First-principles data

compound & space group & theory & calculated band gap [eV] \\
\hline
Sr$_2$AgIn & #11 & r²SCAN & 0.0 \\
C14H15BrN2O2 & C2 & HSE & 3.9 \\